- adsorbate-free Si0.5Ge0.5(100)-p(2×2) (buckled dimers), etch step COF2(g) → COF (on 1 Ge and 1 Si) + F (on 1 Si) (COF2 breaking its C-F bond), 1.22 nm² supercell: rev-vdW-DF2//r²SCAN+rVV10 (remark: not checked against measurements; one random arrangement of the alloy; the path starts from an adduct; the saddle covers only a later part of the step; the saddle covers only part of the step) reverse barrier 1.78 eV
- α-cristobalite SiO2(101) with surface Si-H at 4.9 per square nanometre, O atom (in C2H5O2; bonded to C, and to Si of the surface) of reacted acetic acid (turned into C2H5O2 (with H from the slab, on Si)), areal coverage of 0.61 per square nanometer: HSE06 ΔSCF on r²SCAN+rVV10 geometries (remark: not checked against measurements; other products may be lower) core-level O 1s binding-energy shift (relative to O bonded to C in gaseous AcOH) -0.64 eV
- reactant complex of the gas-phase ligand exchange Cu(P(CH3)3)(acac) + Zn(C2H5)2 → Cu(P(CH3)3)(C2H5) + Zn(C2H5)(acac), singlet; acac: acetylacetonate: PW6B95-D3(BJ)//ωB97X-D3(BJ) (remark: not checked against measurements) enthalpy at 298 K relative to the separated reactants -72.5 kJ/mol
- α-GaN, Mg-on-Ga substitution complexed with a Zn-on-Ga substitution, total magnetic moment 1 μB for q = -1 and 0 μB for q = -2: HISS (remark: the pair isn't bound at some charges; from an extrapolated curve; such barriers missed their lab check, and real ones can be far lower) classical capture barrier from the configuration-coordinate curves (hole capture at charge -2) 0.34 eV